We ran DFT (r2SCAN) on Ag1 Ca1 P1 (space group P-62m, #189) and found that its energy of formation is -0.87 eV/atom.